{"compound": "InMgSc6 (101)", "space_group": "P4/mmm, tetragonal", "system": "terminated by half a layer of ScMg over 2 Sc", "method": "DFT (r2SCAN)", "half the trace of the surface stress tensor (tensile positive) [N/m]": 1.1}
{"compound": "Mg24Er5 (100)", "space_group": "I-43m, cubic", "system": "terminated by 2 Mg over 2 Er", "method": "DFT (r2SCAN)", "half the trace of the surface stress tensor (tensile positive) [N/m]": 0.4}
{"compound": "SnBa2S4 (10-1)", "space_group": "P21/c, monoclinic", "system": "terminated by 2 S over S", "method": "r2SCAN+rVV10", "half the trace of the surface stress tensor (tensile positive) [N/m]": 0.6}
{"compound": "FePS (001)", "space_group": "P21/c, monoclinic", "system": "terminated by P over S", "method": "DFT (r2SCAN)", "half the trace of the surface stress tensor (tensile positive) [N/m]": -1.3}
{"compound": "Ag2La (011)", "space_group": "Imma, orthorhombic", "system": "terminated by Ag over LaAg", "method": "DFT (r2SCAN)", "half the trace of the surface stress tensor (tensile positive) [N/m]": 0.5}
{"compound": "Ti4C3O (110)", "space_group": "Cmmm, orthorhombic", "system": "terminated by half a layer of CO over 2 Ti", "method": "DFT (r2SCAN)", "half the trace of the surface stress tensor (tensile positive) [N/m]": -1.4}
{"compound": "ScBiO4 (010)", "space_group": "P2/c, monoclinic", "system": "terminated by 2 O over Bi", "method": "DFT (r2SCAN)", "half the trace of the surface stress tensor (tensile positive) [N/m]": 1.6}
{"compound": "Zr3Al", "space_group": "Pm-3m", "system": "(110) surface, ending in half a plane of ZrAl over 2 Zr", "method": "DFT (r2SCAN)", "half the trace of the surface stress tensor (tensile positive) [N/m]": 2.0}
{"compound": "SnBa3P3 (010)", "space_group": "P21/c, monoclinic", "system": "terminated by Sn over P", "method": "r2SCAN+rVV10", "half the trace of the surface stress tensor (tensile positive) [N/m]": 0.8}
{"compound": "HgBa (100)", "space_group": "Pm-3m, cubic", "system": "terminated by half a layer of Hg over Ba", "method": "DFT (r2SCAN)", "half the trace of the surface stress tensor (tensile positive) [N/m]": -0.2}
{"compound": "Ir2Ca2Ge (11-1)", "space_group": "C2/c, monoclinic", "system": "terminated by Ca over Ge", "method": "DFT (r2SCAN)", "half the trace of the surface stress tensor (tensile positive) [N/m]": 1.0}
{"compound": "AlAuCa (100)", "space_group": "Pnma, orthorhombic", "system": "terminated by Ca over Al", "method": "DFT (r2SCAN)", "half the trace of the surface stress tensor (tensile positive) [N/m]": 0.9}
{"compound": "hexagonal close-packed technetium (0001)", "system": "terminated by Tc over Tc", "method": "DFT (r2SCAN)", "half the trace of the surface stress tensor (tensile positive) [N/m]": 2.8}
{"compound": "IO2F (iodyl fluoride)", "space_group": "P212121, orthorhombic", "system": "(101) facet, terminated by F over O", "method": "r2SCAN+rVV10", "half the trace of the surface stress tensor (tensile positive) [N/m]": 0.1}
{"compound": "Ba2F5 (110)", "space_group": "Ibam, orthorhombic", "system": "terminated by F over Ba", "method": "DFT (r2SCAN)", "half the trace of the surface stress tensor (tensile positive) [N/m]": 0.1}
{"compound": "Mg (magnesium)", "space_group": "I4/mmm, tetragonal", "system": "(100) facet, terminated by half a layer of Mg over Mg", "method": "DFT (r2SCAN)", "half the trace of the surface stress tensor (tensile positive) [N/m]": 0.9}
{"compound": "C15 Laves phase Ir2Ce (110)", "system": "terminated by half a layer of CeIr over Ir", "method": "DFT (r2SCAN)", "half the trace of the surface stress tensor (tensile positive) [N/m]": 1.9}
{"compound": "Al2SiO (110)", "space_group": "I-42d, tetragonal", "system": "terminated by Al over SiO", "method": "DFT (r2SCAN)", "half the trace of the surface stress tensor (tensile positive) [N/m]": 0.0}
{"compound": "tetragonal copper manganese arsenide (001)", "system": "terminated by Mn over As", "method": "DFT (r2SCAN)", "half the trace of the surface stress tensor (tensile positive) [N/m]": 0.8}